First-principles data

| crystal | symmetry | case | method | result |
|---|---|---|---|---|
| Pd3In2Sn3 | No. 166 | - | WC | volume 20.3 Å^3/atom |
| HfTiAsSb | No. 156 | ordered P3m1 structure with 12% unlike-atom pairs | DFT-r2SCAN | crystallographic density D_x 8.482 g cm⁻³; nearest-neighbor distance averaged over all atoms 2.695 Å; unit cell dimension a 3.849 Å; unit-cell edge length c 25.82 Å |